Relaxed structures from a DFT study of these cases:
- interstitial N in TiC (Fm-3m)
- a neutral C vacancy in TiC (Fm-3m)
- N trapped at a vacancy of C in TiC (Fm-3m)
- a neutral Ti vacancy in TiC (Fm-3m); reconstructed, with host C displaced off the lattice sites
- N trapped at a vacancy of Ti in TiC (Fm-3m)
- N migration by the interstitial mechanism in TiC (Fm-3m); at rest N takes a site of C and pushes that atom out

They can include metastable forms, forms that only their symmetry keeps from distorting, and reference structures, such as a clean host or a free molecule. Many lattices were held, and may come from another functional. Learned potentials proposed many of the starting structures, and made any amorphous part.

A supercell (64 C, 1 N and 64 Ti atoms), relaxed in r2SCAN:
129
Lattice="0 8.6642 8.6642 8.6642 0 8.6642 8.6642 8.6642 0" pbc="T T T"
Ti 6.51 6.509 0.006
N 2.264 2.263 2.066
C 4.344 4.343 2.154
C 6.505 6.504 2.174
C 8.756 8.755 2.361
C 9.502 9.502 3.497
C 10.64 8.759 4.242
C 8.759 10.64 4.242
C 4.344 2.175 4.327
Ti 2.27 2.269 4.348
C 2.175 4.343 4.327
Ti 4.344 4.343 4.335
C 6.491 4.313 4.333
Ti 6.431 6.43 4.348
C 4.313 6.49 4.333
Ti 6.475 10.806 4.33
C 8.632 6.411 4.365
C 6.411 8.631 4.365
Ti 8.396 8.396 4.599
C 6.497 2.156 6.5
C 4.328 4.327 6.506
Ti 6.486 4.316 6.511
C 8.662 4.313 6.507
C 2.157 6.496 6.5
Ti 4.317 6.486 6.511
C 6.471 6.47 6.527
C 10.823 6.505 6.491
Ti 12.989 6.51 6.485
C 4.314 8.661 6.507
Ti 10.81 8.667 6.523
C 12.976 8.665 6.483
Ti 15.16 8.66 6.5
C 6.505 10.822 6.491
Ti 8.668 10.809 6.523
C 10.833 10.832 6.483
Ti 13.002 10.828 6.509
Ti 6.511 12.989 6.485
C 8.666 12.976 6.483
Ti 10.829 13.001 6.509
Ti 8.661 15.16 6.5
Ti 8.648 6.431 6.565
Ti 6.432 8.647 6.565
C 8.632 8.632 6.585
C 8.669 2.175 8.653
C 6.492 4.327 8.669
Ti 8.662 4.342 8.653
C 10.843 4.344 8.651
C 4.328 6.491 8.669
Ti 6.487 6.486 8.682
C 8.662 6.489 8.684
Ti 10.838 6.5 8.669
C 13 6.505 8.66
C 2.176 8.668 8.653
Ti 4.343 8.662 8.653
C 6.49 8.661 8.684
Ti 8.663 8.662 8.699
C 10.83 8.666 8.658
Ti 12.996 8.664 8.665
C 15.178 8.666 8.684
C 4.345 10.842 8.651
Ti 6.501 10.837 8.669
C 8.667 10.829 8.658
Ti 10.832 10.831 8.669
C 12.996 10.826 8.665
Ti 15.154 10.826 8.66
C 6.506 12.999 8.66
Ti 8.665 12.995 8.665
C 10.827 12.995 8.665
Ti 12.993 12.992 8.67
C 8.667 15.177 8.684
Ti 10.827 15.153 8.66
Ti 8.656 2.267 10.726
Ti 2.267 8.655 10.726
C 8.669 4.34 10.821
Ti 10.857 4.345 10.806
C 6.496 6.495 10.839
Ti 8.667 6.507 10.834
C 10.835 6.503 10.824
Ti 12.993 6.499 10.823
C 4.341 8.668 10.821
Ti 6.508 8.666 10.835
C 8.663 8.662 10.844
Ti 10.83 8.668 10.831
C 13.003 8.667 10.831
C 6.504 10.834 10.824
Ti 8.669 10.829 10.831
C 10.833 10.833 10.827
Ti 12.993 10.829 10.829
C 15.18 10.831 10.828
Ti 4.346 10.856 10.806
Ti 6.5 12.992 10.823
C 8.668 13.003 10.831
Ti 10.83 12.992 10.829
C 12.996 12.995 10.833
Ti 15.155 12.999 10.833
C 10.832 15.179 10.828
Ti 13 15.154 10.833
Ti 15.138 8.664 10.85
Ti 8.665 15.137 10.85
Ti 8.682 4.352 12.981
C 8.661 6.476 13
Ti 10.827 6.506 12.996
Ti 4.353 8.681 12.981
C 6.477 8.66 13
Ti 8.662 8.661 12.998
C 10.817 8.663 12.998
Ti 12.962 8.659 12.998
Ti 6.506 10.826 12.996
C 8.664 10.816 12.998
Ti 10.829 10.828 12.993
C 13.004 10.83 12.994
Ti 8.66 12.961 12.998
C 10.831 13.003 12.994
Ti 12.995 12.995 12.994
C 15.178 12.976 12.993
Ti 10.807 15.138 12.994
C 12.977 15.177 12.993
Ti 15.16 15.159 13
C 8.66 8.659 15.184
Ti 10.825 8.664 15.153
Ti 8.665 10.825 15.153
C 10.836 10.835 15.156
Ti 12.993 10.836 15.159
Ti 10.837 12.992 15.159
C 13 12.999 15.155
C 15.162 15.161 15.162
Ti 8.678 8.678 17.306
Ti 10.854 10.854 17.313
Ti 13.016 13.015 17.308

A supercell (64 C, 1 N and 64 Ti atoms), relaxed in r2SCAN:
129
Lattice="0 8.6642 8.6642 8.6642 0 8.6642 8.6642 8.6642 0" pbc="T T T"
C 4.189 4.36 2.038
N 2.138 2.153 2.193
C 6.49 6.498 2.161
Ti 6.498 8.665 2.166
C 8.664 8.66 2.168
Ti 10.822 8.655 2.171
Ti 8.619 10.787 2.175
Ti 1.919 4.212 2.407
C 4.322 2.171 4.318
Ti 6.49 2.178 4.324
C 6.476 4.331 4.311
Ti 8.665 4.333 4.333
C 4.325 6.496 4.322
Ti 6.496 6.493 4.331
C 8.662 6.491 4.334
Ti 4.331 8.665 4.335
C 6.496 8.654 4.331
Ti 8.658 8.652 4.34
C 10.827 8.66 4.334
Ti 12.998 8.662 4.335
Ti 6.493 10.813 4.331
C 8.653 10.807 4.344
C 2.142 4.308 4.399
Ti 4.314 4.336 4.369
Ti 10.821 10.79 4.378
Ti 8.611 12.987 4.384
C 6.5 2.169 6.496
Ti 8.672 2.178 6.505
C 4.334 4.331 6.484
Ti 6.498 4.333 6.5
C 8.685 4.332 6.52
C 2.165 6.502 6.508
Ti 4.332 6.497 6.501
C 6.499 6.49 6.497
Ti 8.669 6.491 6.504
C 10.835 6.498 6.508
C 4.333 8.654 6.494
Ti 6.503 8.652 6.495
C 8.667 8.654 6.502
Ti 10.832 8.665 6.502
C 13.001 8.67 6.491
Ti 4.341 10.792 6.461
C 6.512 10.809 6.485
Ti 8.667 10.815 6.505
C 10.832 10.822 6.503
Ti 13.002 10.827 6.503
Ti 6.543 12.988 6.453
C 8.669 12.992 6.506
Ti 10.83 12.996 6.527
Ti 4.556 12.908 8.434
C 13.047 6.543 8.614
C 4.349 10.809 8.646
C 6.562 12.981 8.645
C 8.678 2.171 8.674
C 6.513 4.331 8.662
Ti 8.629 4.334 8.684
C 4.335 6.5 8.662
Ti 6.496 6.496 8.666
C 8.675 6.497 8.671
Ti 10.833 6.564 8.665
Ti 4.335 8.649 8.658
C 2.169 8.676 8.674
C 6.504 8.654 8.663
Ti 8.664 8.664 8.667
C 10.828 8.671 8.662
Ti 13.004 8.677 8.659
C 15.17 8.671 8.66
Ti 17.324 8.661 8.661
Ti 2.172 10.788 8.659
Ti 6.534 10.794 8.656
C 8.672 10.822 8.668
Ti 10.834 10.833 8.67
C 13.002 10.835 8.659
Ti 15.158 10.826 8.659
Ti 8.689 12.996 8.665
C 10.838 12.996 8.673
Ti 12.995 12.995 8.665
C 8.675 15.168 8.665
Ti 10.83 15.16 8.667
C 10.964 4.354 8.813
C 11.901 4.862 9.77
C 6.487 6.503 10.829
Ti 8.649 6.508 10.844
Ti 13.004 6.569 10.836
C 4.324 8.678 10.829
Ti 6.501 8.66 10.832
C 8.657 8.667 10.835
Ti 10.826 8.677 10.838
C 12.998 8.673 10.832
Ti 4.333 10.786 10.821
C 6.479 10.836 10.826
Ti 8.668 10.826 10.836
C 10.823 10.833 10.837
Ti 12.991 10.832 10.827
C 15.158 10.823 10.827
Ti 6.537 13.003 10.811
C 8.649 12.996 10.835
Ti 10.83 12.995 10.829
C 12.987 12.996 10.823
Ti 15.132 12.993 10.83
Ti 8.667 15.162 10.831
C 10.826 15.172 10.835
Ti 12.992 15.16 10.829
C 8.595 4.309 10.855
C 10.785 6.525 10.877
Ti 6.494 6.507 12.994
C 8.653 6.502 13.006
Ti 10.819 6.508 13.011
C 6.496 8.669 12.995
Ti 8.657 8.674 13.002
C 10.825 8.668 13.004
C 8.66 10.833 12.999
Ti 10.825 10.826 12.992
C 12.992 10.823 12.989
C 10.826 12.996 13.012
Ti 12.994 12.994 12.971
C 15.155 12.992 12.991
Ti 10.83 15.162 12.993
C 12.994 15.169 12.985
Ti 10.851 13 15.124
C 13.016 12.981 15.096
Ti 13.009 15.175 15.146
Ti 8.666 6.508 15.165
Ti 6.504 8.675 15.155
C 8.666 8.668 15.164
Ti 10.827 8.66 15.157
C 10.834 10.836 15.181
C 15.172 15.167 15.151
Ti 15.178 15.175 17.318

A supercell (64 C, 1 N and 64 Ti atoms), relaxed in r2SCAN:
129
Lattice="0 8.6642 8.6642 8.6642 0 8.6642 8.6642 8.6642 0" pbc="T T T"
C 2.208 2.15 2.163
Ti 2.468 4.335 2.17
C 4.458 4.326 2.161
Ti 4.379 6.52 2.164
C 6.516 6.502 2.163
C 8.668 8.666 2.164
Ti 8.666 10.719 2.159
Ti 2.187 2.159 4.332
C 4.351 2.157 4.334
C 2.207 4.329 4.34
C 6.516 4.328 4.337
Ti 2.189 6.5 4.334
C 4.353 6.5 4.334
Ti 6.509 6.501 4.336
C 8.667 6.501 4.335
Ti 10.824 6.501 4.335
Ti 4.338 8.661 4.336
C 6.502 8.664 4.332
Ti 8.667 8.655 4.338
C 10.833 8.663 4.331
C 8.67 10.84 4.315
Ti 4.379 4.329 4.355
Ti 8.676 12.995 4.439
C 6.501 2.159 6.497
Ti 2.18 4.329 6.497
C 4.335 4.328 6.495
Ti 6.494 4.327 6.494
C 8.668 4.329 6.501
Ti 0.004 6.506 6.5
C 2.17 6.497 6.493
Ti 4.338 6.502 6.496
C 6.502 6.497 6.498
Ti 8.667 6.503 6.489
C 10.833 6.496 6.497
Ti 2.172 8.661 6.496
C 4.337 8.661 6.495
Ti 6.502 8.661 6.496
C 8.668 8.66 6.495
Ti 10.834 8.66 6.494
C 12.999 8.659 6.494
Ti 4.337 10.821 6.495
C 6.502 10.824 6.492
Ti 8.669 10.818 6.501
C 10.834 10.823 6.492
Ti 13 10.819 6.494
Ti 6.497 12.993 6.496
C 8.666 12.992 6.489
Ti 8.665 4.324 8.553
C 10.873 4.328 8.649
Ti 4.378 12.993 8.64
Ti 12.954 12.992 8.633
C 8.67 2.174 8.673
C 6.461 4.327 8.651
Ti 2.161 6.502 8.653
C 4.319 6.5 8.655
Ti 6.486 6.496 8.659
C 8.67 6.481 8.674
Ti 10.851 6.497 8.658
C 13.015 6.499 8.656
C 2.169 8.663 8.658
Ti 4.337 8.661 8.656
C 6.502 8.657 8.658
Ti 8.669 8.666 8.652
C 10.834 8.657 8.658
Ti 13 8.659 8.654
C 15.166 8.663 8.657
Ti 2.188 10.824 8.658
C 4.352 10.821 8.656
Ti 6.51 10.82 8.655
C 8.667 10.82 8.654
Ti 10.825 10.819 8.653
C 12.982 10.82 8.654
Ti 15.148 10.822 8.656
C 6.515 12.992 8.651
Ti 8.668 12.994 8.66
C 10.816 12.992 8.652
C 8.667 15.164 8.656
C 8.051 4.334 10.834
N 9.247 4.319 10.817
C 6.462 6.503 10.826
C 10.871 6.505 10.827
Ti 8.676 6.604 10.83
Ti 2.175 8.659 10.826
C 4.336 8.659 10.827
Ti 6.497 8.662 10.828
C 8.666 8.654 10.826
Ti 10.844 8.662 10.828
C 13 8.66 10.827
Ti 15.159 8.66 10.826
Ti 4.378 10.805 10.828
C 6.515 10.816 10.827
Ti 8.668 10.825 10.828
C 10.816 10.818 10.827
Ti 12.954 10.799 10.826
C 15.125 10.816 10.826
Ti 6.543 12.994 10.829
C 8.664 12.992 10.827
Ti 10.783 12.991 10.826
C 12.852 12.994 10.829
Ti 14.833 12.985 10.82
Ti 8.665 15.16 10.826
C 10.817 15.168 10.827
Ti 12.953 15.181 10.826
C 8.671 6.481 12.98
C 6.502 8.657 12.996
Ti 8.668 8.666 13.005
C 10.834 8.658 12.996
Ti 6.509 10.819 13
C 8.667 10.821 12.998
Ti 10.825 10.819 13
C 12.983 10.821 12.999
Ti 15.151 10.825 12.995
Ti 8.665 12.991 12.995
C 10.817 12.993 13.002
Ti 12.953 12.991 13.016
C 15.126 12.992 13.002
C 12.983 15.164 12.998
Ti 15.15 15.159 12.994
Ti 13 17.323 12.998
Ti 6.5 8.659 15.158
C 8.668 8.66 15.159
Ti 8.667 10.814 15.153
C 10.834 10.823 15.162
Ti 10.839 12.992 15.157
C 13 12.992 15.158
Ti 13 15.164 15.157
C 15.166 15.161 15.156
Ti 8.667 8.655 17.313
Ti 15.173 15.165 17.318

A supercell (64 C, 1 N and 64 Ti atoms), relaxed in r2SCAN:
129
Lattice="0 8.6642 8.6642 8.6642 0 8.6642 8.6642 8.6642 0" pbc="T T T"
C 2.157 2.164 2.146
C 4.328 4.335 2.148
C 6.501 6.492 2.167
Ti 6.507 8.65 2.178
C 8.664 8.655 2.167
C 2.089 4.405 4.246
Ti 4.327 4.446 4.223
Ti 10.713 10.824 4.222
C 6.483 4.33 4.324
C 4.327 6.51 4.319
Ti 6.502 6.503 4.331
C 8.661 6.496 4.332
C 6.496 8.661 4.337
Ti 8.653 8.653 4.33
C 10.827 8.674 4.324
C 8.646 10.83 4.319
N 4.212 2.277 4.55
C 3.479 3.015 5.677
C 4.249 4.116 6.4
C 11.038 10.906 6.398
C 6.578 2.131 6.525
Ti 6.515 4.308 6.492
C 8.653 4.331 6.49
Ti 2.054 4.443 6.49
C 2.154 6.514 6.494
Ti 4.316 6.529 6.48
C 6.478 6.478 6.492
Ti 8.661 6.496 6.494
C 10.826 6.504 6.491
C 4.333 8.642 6.5
Ti 10.85 8.642 6.488
C 13.025 8.579 6.525
Ti 6.496 8.661 6.498
C 8.68 8.679 6.492
C 6.515 10.825 6.499
Ti 8.631 10.843 6.477
C 8.645 13.002 6.493
Ti 13.26 10.56 6.777
C 10.821 4.337 8.648
C 4.326 6.478 8.645
Ti 6.483 6.491 8.649
Ti 8.667 8.676 8.648
C 8.679 10.832 8.645
C 8.678 2.163 8.667
C 6.487 4.324 8.655
Ti 8.662 4.339 8.659
Ti 2.165 6.501 8.667
C 8.655 6.502 8.652
Ti 10.819 6.495 8.658
C 12.995 6.479 8.668
Ti 13.01 8.596 8.731
C 15.186 8.635 8.689
C 2.17 8.661 8.661
Ti 4.331 8.659 8.659
C 6.494 8.663 8.661
C 10.834 8.67 8.654
C 4.332 10.825 8.682
Ti 6.498 10.825 8.66
Ti 10.85 10.833 8.684
C 13.025 10.795 8.748
Ti 15.226 10.813 8.731
C 6.496 12.987 8.661
Ti 8.657 12.992 8.667
C 10.824 12.998 8.651
Ti 12.99 12.976 8.687
Ti 6.506 15.145 8.672
C 8.664 15.157 8.668
Ti 8.675 17.314 8.673
Ti 6.493 4.339 10.829
C 8.645 4.342 10.811
Ti 10.804 4.351 10.804
C 6.486 6.503 10.823
Ti 8.643 6.515 10.811
C 10.815 6.514 10.811
Ti 12.993 6.511 10.816
Ti 6.48 8.677 10.834
C 8.655 8.671 10.823
Ti 10.82 8.665 10.828
C 12.994 8.655 10.845
Ti 4.309 10.845 10.768
Ti 8.663 10.831 10.828
C 10.824 10.832 10.82
C 15.165 10.827 10.845
Ti 17.311 10.827 10.815
Ti 6.5 12.991 10.824
C 8.661 12.992 10.828
Ti 10.826 12.996 10.83
C 12.989 12.996 10.82
Ti 8.664 15.155 10.83
C 10.829 15.159 10.828
Ti 12.991 15.159 10.827
Ti 10.829 17.319 10.822
C 4.324 8.684 10.851
C 6.473 10.833 10.85
Ti 12.996 10.828 10.864
Ti 8.638 4.351 12.971
Ti 6.493 6.493 12.985
C 8.644 6.514 12.981
Ti 10.806 6.521 12.972
C 6.48 8.677 13.002
Ti 8.664 8.665 12.986
C 10.819 8.675 12.988
Ti 12.992 8.674 12.997
Ti 6.532 10.834 13.019
C 8.644 10.832 12.992
Ti 10.828 10.831 12.995
C 12.991 10.829 13.006
Ti 15.149 10.828 12.996
Ti 8.665 12.998 12.994
C 10.822 12.999 12.989
Ti 12.989 12.993 12.995
C 15.147 13.003 12.988
Ti 10.823 15.155 12.992
C 12.989 15.177 12.993
Ti 12.986 17.286 13.016
Ti 8.647 6.51 15.159
C 8.677 8.655 15.161
Ti 10.829 8.673 15.159
Ti 8.695 10.828 15.164
C 10.838 10.828 15.158
Ti 12.993 10.829 15.158
Ti 10.827 12.995 15.155
C 12.992 12.982 15.159
Ti 15.148 12.993 15.158
Ti 12.993 15.126 15.162
C 15.165 15.143 15.161
Ti 15.224 17.261 15.175
Ti 10.826 10.828 17.312
Ti 12.992 12.995 17.312

A supercell (64 C, 1 N and 64 Ti atoms), relaxed in r2SCAN:
129
Lattice="0 8.6642 8.6642 8.6642 0 8.6642 8.6642 8.6642 0" pbc="T T T"
N 2.13 2.078 2.131
Ti 6.525 4.35 2.183
C 4.128 4.409 2.247
C 6.515 6.505 2.167
Ti 4.432 6.598 2.171
Ti 6.506 8.673 2.167
C 8.661 8.651 2.164
C 2.998 5.174 2.998
C 2.246 4.409 4.128
C 4.332 2.172 4.332
C 6.514 4.332 4.34
C 8.678 6.504 4.338
C 6.515 8.68 4.343
Ti 8.665 8.662 4.341
C 10.833 8.679 4.328
Ti 6.495 10.831 4.341
C 8.676 10.835 4.323
Ti 10.836 10.805 4.326
Ti 4.43 4.335 4.431
Ti 6.52 6.52 4.355
Ti 2.17 6.598 4.432
C 4.412 6.576 4.412
Ti 4.355 8.684 4.355
C 6.494 2.157 6.494
Ti 2.183 4.35 6.525
C 4.34 4.332 6.514
Ti 6.508 4.332 6.508
C 8.658 4.328 6.482
C 2.167 6.505 6.515
Ti 4.355 6.52 6.52
C 6.514 6.507 6.515
Ti 8.667 6.505 6.498
C 10.833 6.496 6.506
Ti 2.166 8.673 6.507
C 4.343 8.68 6.515
Ti 6.517 8.682 6.518
C 8.672 8.668 6.504
Ti 10.832 8.661 6.501
C 12.993 8.661 6.497
Ti 4.341 10.831 6.496
C 6.503 10.836 6.504
Ti 8.678 10.842 6.496
C 10.834 10.843 6.473
Ti 12.996 10.823 6.503
Ti 6.497 12.996 6.498
C 8.679 12.998 6.481
Ti 8.658 15.159 6.501
C 8.64 2.136 8.641
Ti 8.598 4.311 8.598
C 10.8 4.292 8.588
Ti 12.975 4.332 8.647
Ti 10.832 6.472 8.649
C 10.826 12.992 8.645
C 6.482 4.328 8.658
C 4.337 6.504 8.678
Ti 6.498 6.505 8.667
C 8.673 6.488 8.673
C 12.999 6.499 8.674
C 10.834 8.645 8.678
C 2.164 8.651 8.662
Ti 4.341 8.662 8.665
C 6.504 8.668 8.672
Ti 8.678 8.658 8.678
Ti 12.994 8.665 8.658
C 15.158 8.659 8.657
C 4.323 10.835 8.676
Ti 6.496 10.842 8.678
C 8.664 10.829 8.664
Ti 10.829 10.827 8.665
C 12.989 10.827 8.662
Ti 15.144 10.816 8.65
C 6.481 12.998 8.68
Ti 8.663 12.993 8.663
Ti 12.994 12.996 8.672
Ti 6.501 15.159 8.658
C 8.663 15.154 8.663
Ti 10.831 15.161 8.674
Ti 10.569 4.027 10.57
C 8.587 4.292 10.8
C 6.505 6.496 10.833
Ti 8.648 6.472 10.833
C 8.678 8.645 10.834
C 4.327 8.679 10.833
Ti 6.501 8.661 10.832
Ti 10.847 8.685 10.848
C 13.006 8.68 10.831
Ti 4.326 10.805 10.836
C 6.473 10.843 10.834
Ti 8.665 10.827 10.829
C 10.826 10.81 10.827
Ti 12.993 10.836 10.831
C 15.15 10.822 10.829
Ti 17.25 10.76 10.812
C 8.644 12.992 10.827
Ti 10.829 12.995 10.829
C 12.984 12.997 10.831
Ti 15.129 12.991 10.827
Ti 8.674 15.16 10.831
C 10.83 15.156 10.83
Ti 12.993 15.161 10.832
Ti 10.824 17.311 10.824
C 10.911 6.301 10.911
Ti 8.646 4.332 12.975
C 8.674 6.499 12.999
C 6.496 8.661 12.993
Ti 8.657 8.665 12.995
C 10.831 8.68 13.006
Ti 6.503 10.823 12.996
C 8.661 10.827 12.989
Ti 10.831 10.836 12.993
C 13.002 10.842 13.003
Ti 8.672 12.996 12.994
C 10.831 12.997 12.985
Ti 12.995 12.997 12.995
C 15.17 12.998 12.996
Ti 10.832 15.161 12.993
C 12.999 15.166 13
Ti 15.16 15.16 12.996
Ti 12.997 17.324 12.998
Ti 8.65 10.816 15.145
Ti 10.826 12.991 15.13
C 8.656 8.659 15.158
C 10.829 10.822 15.15
C 12.996 12.998 15.17
Ti 12.995 15.16 15.16
C 15.16 15.157 15.161
Ti 15.157 17.322 15.157
Ti 10.812 10.76 17.25
Ti 17.313 17.311 17.313

A supercell (63 C, 1 N and 64 Ti atoms), relaxed in r2SCAN:
128
Lattice="0 8.6642 8.6642 8.6642 0 8.6642 8.6642 8.6642 0" pbc="T T T"
Ti -0.001 -0.001 0
Ti 2.165 2.166 0.001
Ti 4.332 4.332 0
Ti 6.498 6.498 0.001
Ti 2.165 0.001 2.166
Ti 0 2.165 2.166
N 2.166 2.166 2.166
Ti 4.33 2.166 2.166
Ti 2.166 4.33 2.166
C 4.326 4.326 2.166
Ti 6.498 4.331 2.166
Ti 4.331 6.498 2.166
C 6.498 6.498 2.166
Ti 8.664 6.497 2.166
Ti 6.497 8.664 2.166
C 8.669 8.669 2.166
Ti 4.332 -0.001 4.332
Ti 2.166 2.166 4.331
C 4.326 2.166 4.326
Ti 6.498 2.166 4.332
Ti -0.001 4.332 4.332
C 2.166 4.326 4.326
Ti 4.332 4.332 4.332
C 6.497 4.331 4.331
Ti 8.664 4.332 4.332
Ti 2.166 6.498 4.332
C 4.331 6.497 4.331
Ti 6.498 6.498 4.332
C 8.664 6.498 4.331
Ti 4.331 8.664 4.332
C 6.498 8.665 4.331
Ti 8.664 8.664 4.332
C 10.83 8.67 4.326
C 8.669 10.83 4.326
Ti 6.497 0 6.498
C 6.497 2.166 6.498
Ti 8.664 2.165 6.497
C 4.331 4.331 6.498
Ti 6.498 4.331 6.498
C 8.664 4.331 6.499
Ti 10.829 4.33 6.497
Ti 0 6.498 6.498
C 2.165 6.498 6.498
Ti 4.331 6.498 6.498
C 6.498 6.498 6.498
Ti 8.664 6.498 6.498
C 10.83 6.498 6.498
Ti 12.995 6.497 6.498
Ti 2.165 8.664 6.497
C 4.33 8.665 6.499
Ti 6.498 8.665 6.498
C 8.664 8.665 6.498
Ti 10.83 8.665 6.499
C 12.995 8.665 6.498
C 6.497 10.83 6.498
Ti 8.665 10.83 6.499
C 10.829 10.83 6.491
Ti 12.995 10.83 6.499
Ti 6.497 12.995 6.498
C 8.664 12.995 6.498
Ti 10.83 12.995 6.499
C 8.669 2.165 8.67
Ti 4.331 4.332 8.664
C 6.498 4.331 8.665
Ti 8.664 4.332 8.664
C 10.83 4.326 8.671
C 4.331 6.498 8.665
Ti 6.498 6.498 8.665
C 8.664 6.497 8.665
Ti 10.83 6.499 8.665
C 12.995 6.497 8.665
C 2.165 8.669 8.67
Ti 4.332 8.664 8.664
C 6.497 8.665 8.665
Ti 8.664 8.664 8.665
C 10.829 8.663 8.664
Ti 12.996 8.664 8.664
C 15.162 8.665 8.665
C 4.325 10.83 8.67
Ti 6.499 10.83 8.666
C 8.663 10.83 8.664
Ti 10.83 10.83 8.665
C 12.996 10.83 8.664
Ti 15.161 10.83 8.665
C 6.497 12.995 8.665
Ti 8.664 12.996 8.664
C 10.83 12.996 8.664
C 8.664 15.162 8.665
Ti 10.829 15.161 8.665
C 8.67 4.325 10.83
C 6.498 6.498 10.83
Ti 8.665 6.499 10.831
C 10.829 6.491 10.83
C 4.325 8.67 10.83
Ti 6.498 8.665 10.831
C 8.663 8.663 10.83
Ti 10.83 8.665 10.831
C 12.996 8.663 10.83
C 6.49 10.83 10.83
Ti 8.664 10.83 10.831
C 10.83 10.83 10.83
Ti 12.995 10.829 10.83
C 15.169 10.83 10.831
C 8.663 12.996 10.83
Ti 10.829 12.995 10.83
C 12.996 12.996 10.831
Ti 15.161 12.995 10.83
C 10.83 15.169 10.831
Ti 12.994 15.161 10.83
Ti 6.497 6.497 12.996
C 8.664 6.497 12.995
C 6.497 8.665 12.996
Ti 8.664 8.664 12.996
C 10.83 8.663 12.997
C 8.663 10.83 12.997
Ti 10.829 10.829 12.995
C 12.996 10.83 12.997
Ti 15.161 10.83 12.995
C 10.83 12.996 12.997
Ti 12.995 12.995 12.996
C 15.162 12.995 12.996
Ti 10.829 15.161 12.995
C 12.995 15.163 12.996
C 8.664 8.665 15.163
C 10.83 10.83 15.169
Ti 12.994 10.829 15.161
C 12.995 12.995 15.163
C 15.162 15.162 15.162

A supercell (64 C, 1 N and 63 Ti atoms), relaxed in r2SCAN:
128
Lattice="0 8.6642 8.6642 8.6642 0 8.6642 8.6642 8.6642 0" pbc="T T T"
Ti 2.22 2.221 0.006
Ti 6.442 6.443 0.003
C 8.136 8.138 0.248
C 0.528 0.529 0.25
C 2.169 2.17 2.183
Ti 4.348 2.182 2.176
Ti 2.181 4.348 2.176
C 4.331 4.332 2.174
Ti 6.483 4.317 2.175
Ti 4.316 6.484 2.175
C 6.494 6.495 2.184
C 4.338 2.166 4.341
Ti 6.495 2.169 4.325
C 2.165 4.339 4.341
Ti 4.333 4.334 4.349
C 6.497 4.325 4.342
C 4.324 6.497 4.342
Ti 6.502 6.503 4.337
C 8.661 6.512 4.326
Ti 10.818 6.511 4.325
C 6.511 8.662 4.326
C 10.813 8.666 4.324
Ti 6.51 10.819 4.325
C 8.665 10.814 4.324
Ti 10.827 10.828 4.337
Ti 8.665 8.666 4.47
C 6.523 2.143 6.508
C 4.332 4.333 6.506
Ti 6.505 4.323 6.507
C 8.666 4.309 6.506
C 2.142 6.524 6.508
Ti 4.322 6.506 6.507
C 6.494 6.495 6.508
Ti 8.662 6.482 6.512
C 10.833 6.496 6.499
C 4.308 8.667 6.506
Ti 6.481 8.663 6.513
C 8.665 8.666 6.489
Ti 10.846 8.666 6.514
C 13.02 8.662 6.506
C 6.496 10.834 6.498
Ti 8.665 10.847 6.514
C 10.835 10.836 6.507
Ti 13.005 10.823 6.507
C 8.661 13.02 6.506
Ti 10.822 13.006 6.507
C 8.717 1.936 8.72
Ti 4.332 4.333 8.662
C 6.514 4.311 8.665
Ti 8.68 4.346 8.656
C 10.835 4.333 8.66
C 4.31 6.515 8.665
Ti 6.495 6.496 8.661
C 8.665 6.477 8.662
Ti 10.826 6.501 8.661
C 12.995 6.493 8.661
Ti 12.981 8.648 8.657
C 15.394 8.611 8.717
C 1.935 8.718 8.719
Ti 4.345 8.681 8.656
C 6.476 8.666 8.662
Ti 8.662 8.663 8.667
C 10.851 8.663 8.661
C 4.332 10.836 8.66
Ti 6.501 10.827 8.661
Ti 10.831 10.832 8.662
C 13.018 10.814 8.664
Ti 15.163 10.829 8.679
C 8.662 10.852 8.661
C 6.492 12.996 8.661
Ti 8.647 12.982 8.657
C 10.813 13.019 8.665
Ti 10.828 15.164 8.679
C 8.61 15.396 8.716
Ti 6.49 4.337 10.825
C 8.669 4.304 10.827
Ti 4.336 6.491 10.825
C 6.494 6.495 10.823
Ti 8.661 6.506 10.819
C 10.83 6.497 10.829
C 4.303 8.67 10.827
Ti 6.505 8.661 10.819
C 8.664 8.665 10.807
Ti 10.819 8.665 10.821
C 13.025 8.658 10.825
C 6.497 10.831 10.829
Ti 8.665 10.82 10.821
C 10.832 10.833 10.822
Ti 12.991 10.837 10.825
C 15.19 10.801 10.826
C 8.657 13.026 10.825
Ti 10.836 12.992 10.825
C 12.995 12.996 10.825
C 10.8 15.19 10.826
Ti 8.682 2.276 10.853
Ti 15.053 8.645 10.855
Ti 2.275 8.683 10.854
Ti 8.645 15.054 10.855
Ti 8.665 4.351 13.008
Ti 6.489 6.49 12.98
C 8.663 6.493 12.987
Ti 10.832 6.496 12.989
Ti 4.351 8.666 13.008
C 6.492 8.664 12.987
Ti 8.662 8.663 12.953
C 10.834 8.664 12.987
Ti 12.979 8.664 13.01
C 8.663 10.835 12.987
Ti 10.836 10.837 12.982
C 12.993 10.829 12.994
Ti 8.663 12.979 13.01
C 10.828 12.994 12.994
Ti 12.995 12.996 12.994
C 15.161 12.997 12.995
C 12.996 15.162 12.995
N 8.663 8.664 14.989
Ti 8.656 6.546 15.116
Ti 6.545 8.657 15.116
Ti 10.779 8.669 15.117
Ti 8.667 10.78 15.117
C 10.816 10.817 15.161
Ti 12.996 10.829 15.155
Ti 10.828 12.997 15.154
C 12.996 12.996 15.154
Ti 15.162 12.994 15.153
Ti 12.993 15.163 15.153
C 15.176 15.177 15.162
Ti 12.995 12.996 17.323
